First-principles data

crystal	case	theory	remark	result
HNEt2 adsorbed on hydroxylated anatase TiO2(001), with 4.7 terminal OH per nm²	coverage 0.78 per nm², intact	r2SCAN+rVV10	the real surface's reconstruction is left out; at best metastable, as a reacted form is lower in r2SCAN+rVV10	min. d(N–Ti), adsorbate N to surface Ti 2.29 angstrom; largest C-N bond length change upon adsorption 0.032 angstrom; largest C-H bond length change upon adsorption -0.015 angstrom
Ti(CH3)(NH2)Cp2 adsorbed on N/Ti-terminated TiN(100)	-	rev-vdW-DF2	-	minimum bond length from adsorbed-species nitrogen to surface titanium 2.29 angstrom; r<sub>max</sub>(Ti–C), adsorbate-internal bonds 2.42 angstrom; longest C–C bond in the adsorbed species 1.42 angstrom; length of the Ti–N bond in the adsorbed state 2.10 angstrom
N<sub>2</sub> adsorbed on the clean Ti(0001) surface	coverage 0.84 per nm², intact	rev-vdW-DF2	the program warned about an electronic state	min. d(N–Ti), adsorbate N to surface Ti 1.94 angstrom
adsorbed SiIN(CH<sub>3</sub>)<sub>2</sub> on the silicon-terminated (210) surface of TiSi (indexed with b < c < a)	-	rev-vdW-DF2	-	minimum bond length from adsorbed-species nitrogen to surface titanium 2.32 angstrom; minimum bond length from adsorbed-species silicon to surface titanium 2.43 angstrom; shortest bond from adsorbate Si to surface Si 2.67 angstrom; minimum bond length from adsorbed-species iodine to surface titanium 2.93 angstrom; r<sub>max</sub>(C–N), adsorbate-internal bonds 1.49 angstrom; length of the N–Si bond in the adsorbed state 1.84 angstrom
MeNH2 adsorbed on bare C54-TiSi2(001)	coverage 0.64 per nm², intact	RPBE	the thin slab distorts; the surface is metastable, as it has a lower form	min. d(N–Ti), adsorbate N to surface Ti 2.31 angstrom
NH<sub>3</sub> adsorbed on bare tetragonal SrTiO<sub>3</sub>(001) with TiO<sub>2</sub> termination	coverage 0.83 per nm², intact	r2SCAN+rVV10	the real surface's reconstruction is left out	min. d(N–Ti), adsorbate N to surface Ti 2.21 angstrom; largest N-H bond length change upon adsorption 0.001 angstrom